Computed values

MoFeSe4Cl (P4/nmm, #129) / r²SCAN+rVV10 (remark: doubtful) / V/N: 28.0 Å3/atom